bare monoclinic-phase ZrO2 (-111) substrate, surface Zr atom (bonded to 6 O, and to N of the adsorbate; 0.8 Å below the adsorbate-free surface's top heavy atom; one of 2 alike) beside intact adsorbed Hf(NEtMe)4, coverage = 0.75/nm2 by r2SCAN ΔSCF on r2SCAN+rVV10 geometries (remark: its lab check passed, but had no case like this; less sure for a transition metal in a compound) → ΔE_B(Zr 3d5/2) relative to the substrate line -0.30 eV, initial-state term of ΔE_B(Zr 3d5/2) relative to the substrate line -0.24 eV, relaxation contribution to the Zr 3d5/2 chemical shift with respect to the substrate peak -0.06 eV
SiO2(101) (α-cristobalite, single SiOH: 4.9 nm⁻²), Zr atom (in C4H13N2Zr; bonded to H and 2 N, and to 2 O of the surface) of the adsorbed product of the step O-Zr(NMe2)3* → O-ZrH(NMe2)2* + MeN=CH2 (earlier: Zr(NMe2)4 binds at O-H and loses NMe2 as HNMe2), coverage = 0.61/nm2 by PBEsol ΔSCF on r2SCAN+rVV10 geometries (remark: not checked against measurements; the product may have lower forms; less sure for a transition metal in a compound) → core-level Zr 3d5/2 binding-energy shift (relative to Zr bonded to 4 N in gaseous Zr(NMe2)4) 0.91 eV
silicon (100) surface in the 2×1 reconstruction with one hydrogen atom bonded to each dimer atom, Zr atom (in C6H18N3Zr; bonded to 3 N, and to Si of the surface) of the adsorbed product of the step Si-H* + Zr(NMe2)4 → Si-Zr(NMe2)3* + HNMe2, coverage = 0.85/nm2 by PBEsol ΔSCF on r2SCAN+rVV10 geometries (remark: not checked against measurements; the product may have lower forms; less sure for a transition metal in a compound) → core-level Zr 3d5/2 binding-energy shift (relative to Zr bonded to 4 N in gaseous Zr(NMe2)4) -0.09 eV
Al2O3 (amorphous, 7.2 surface OH per nm²), Zr atom (bonded to 4 Cl, and to 3 O of the surface) of intact adsorbed ZrCl4, coverage = 0.90/nm2 by PBEsol ΔSCF on r2SCAN+rVV10 geometries (remark: not checked against measurements; one small patch, and a learned potential made the glass; the surface is metastable, as it has a lower form; a bond of the surface opens; less sure for a transition metal in a compound) → ΔBE(Zr 3d5/2) vs. gas-phase ZrCl4 (reference Zr bonded to 4 Cl) -1.96 eV
HfO2 (amorphous, 6.7 surface OH per nm²), Zr atom (bonded to 4 N, and to O of the surface) of intact adsorbed Zr(NMe2)4, coverage = 0.84/nm2 by HSE06 ΔSCF on r2SCAN+rVV10 geometries (remark: not checked against measurements; one small patch, and a learned potential made the glass; at best metastable, as a reacted form is lower; a bond of the surface opens; less sure for a transition metal in a compound) → core-level Zr 3d5/2 binding-energy shift (relative to Zr bonded to 4 N in gaseous Zr(NMe2)4) 0.01 eV